At the r²SCAN+rVV10 level, BiIn2Se4I (Pnma) shows a chain binding energy of 543 meV/Å.